Crystal  Symmetry  System  Functional  Remark  Result
cubic AgMnPbPt  P4̄3m  -  PBE  -  DOS near E_F (about ±0.4 eV) 0.440 states/eV per atom; degree of spin polarisation around E_F -20.08 %; maximum site-projected spin moment 3.838 μ_B
trigonal Ga₃InN₆Sb₂  P3m1  -  LDA  -  DOS near E_F (about ±0.4 eV) 0.169 states/eV per atom
orthorhombic Si₈Ti₃W  Amm2  -  PBEsol  -  DOS near E_F (about ±0.4 eV) 0.410 states/eV per atom
trigonal C₅GeSn₆  P3m1  -  rev-vdW-DF2  doubtful  DOS near E_F (about ±0.4 eV) 0.195 states/eV per atom
tetragonal Ba₃Se₉Ti₂Zr  P4mm  -1.2% biaxial strain in the (100) plane  r2SCAN  -  DOS near E_F (about ±0.4 eV) 0.202 states/eV per atom
orthorhombic Au₂Li  Cmmm  -  PBE  -  DOS near E_F (about ±0.4 eV) 0.254 states/eV per atom
tetragonal NbO₄Ta  I4₁md  -  PBE  -  DOS near E_F (about ±0.4 eV) 0.434 states/eV per atom
Th3Cd5  Cmcm  -  r2SCAN  -  DOS near E_F (about ±0.4 eV) 0.879 states/eV per atom
rhombohedral MoRe₃S₄Te₄  R3m  -3% biaxial strain in the (0001) plane  PBE  -  DOS near E_F (about ±0.4 eV) 0.229 states/eV per atom; strain-induced change in total energy 18.11 meV/atom; direction-averaged in-plane stress σ_ip (positive for tension) -4.493 GPa
orthorhombic AlPb₂Zr  Pmma  -  LDA  -  DOS near E_F (about ±0.4 eV) 0.624 states/eV per atom
orthorhombic Co₂Fe₂MnNi₇  Pmmm  -2% biaxial strain in the (001) plane  PBE  -  DOS near E_F (about ±0.4 eV) 0.887 states/eV per atom; degree of spin polarisation around E_F -36.42 %; maximum site-projected spin moment 3.153 μ_B; strain-induced change in total energy 6.852 meV/atom; direction-averaged in-plane stress σ_ip (positive for tension) -5.146 GPa
monoclinic B₃InN₄  C2/m  on the lattice of GaB3N4  rev-vdW-DF2  -  DOS near E_F (about ±0.4 eV) 0.112 states/eV per atom
tetragonal Al₂CoRu  P4/mmm  P4/mmm order with 67% unlike pairs  PBE  doubtful  DOS near E_F (about ±0.4 eV) 0.547 states/eV per atom
monoclinic Ag₃CuNi₂Sn₂  Pm  +2% biaxial strain in the (001) plane, other dimensions held  PBEsol  -  DOS near E_F (about ±0.4 eV) 0.444 states/eV per atom; strain-induced change in total energy 9.898 meV/atom; direction-averaged in-plane stress σ_ip (positive for tension) 4.908 GPa
monoclinic MoTe₈W₃  Pm  +2.25% uniaxial strain along [001]  LDA  -  DOS near E_F (about ±0.4 eV) 0.310 states/eV per atom
trigonal Re₄STe₇  P3m1  -  LDA (VWN)  -  DOS near E_F (about ±0.4 eV) 0.865 states/eV per atom; maximum site-projected spin moment 0.000 μ_B
monoclinic C₈HfTi₅W₂  C2/m  -  r2SCAN  -  DOS near E_F (about ±0.4 eV) 0.247 states/eV per atom
monoclinic C₃Ge₃Si₅Sn  Cm  -  LDA  -  DOS near E_F (about ±0.4 eV) 0.226 states/eV per atom
trigonal SnTe₄Ti  P3̄m1  -  PBEsol  -  DOS near E_F (about ±0.4 eV) 0.581 states/eV per atom
tetragonal MoNb₂Si₈V  P4/mmm  -  PBE  -  DOS near E_F (about ±0.4 eV) 0.305 states/eV per atom
tetragonal IrO₄Ru  P4̄2₁m  -1.5% biaxial strain in the (110) plane  BLYP  -  DOS near E_F (about ±0.4 eV) 0.473 states/eV per atom
monoclinic Mo₄Se₃Te₅  Pm  -1% biaxial strain in the (001) plane  PBE  -  DOS near E_F (about ±0.4 eV) 0.333 states/eV per atom
monoclinic Mo₅N₆Zr  C2/m  +0.8% biaxial strain in the (001) plane  r2SCAN  -  DOS near E_F (about ±0.4 eV) 0.381 states/eV per atom; strain-induced change in total energy 2.325 meV/atom; direction-averaged in-plane stress σ_ip (positive for tension) 4.716 GPa
trigonal Mo₂NbSe₈W  P3m1  at 4 GPa  PBEsol  -  DOS near E_F (about ±0.4 eV) 0.217 states/eV per atom
hexagonal MoNi₆Si₆  P6/mmm  -  PBE  doubtful  DOS near E_F (about ±0.4 eV) 0.431 states/eV per atom
hexagonal As₅PV₆  P6̄2m  at 3 GPa  PBEsol  -  DOS near E_F (about ±0.4 eV) 0.667 states/eV per atom
TaCuAl  Amm2  -  BLYP  -  DOS near E_F (about ±0.4 eV) 0.572 states/eV per atom
orthorhombic CoFeMnPt  Pmmm  -  PBEsol  -  DOS near E_F (about ±0.4 eV) 1.156 states/eV per atom; maximum site-projected spin moment 2.706 μ_B
CoInNi  P3m1  on the lattice of CoAgNi  revPBE  -  DOS near E_F (about ±0.4 eV) 1.111 states/eV per atom; maximum site-projected spin moment 1.526 μ_B
orthorhombic Hf₃NbO₈  Cmmm  -  SCAN  -  DOS near E_F (about ±0.4 eV) 0.409 states/eV per atom
trigonal Ge₂PbSi  P3m1  -  LDA  -  DOS near E_F (about ±0.4 eV) 0.168 states/eV per atom
Ti5Sn3  P63/mcm  +1.2% biaxial strain in the (0001) plane  PW91  -  DOS near E_F (about ±0.4 eV) 0.978 states/eV per atom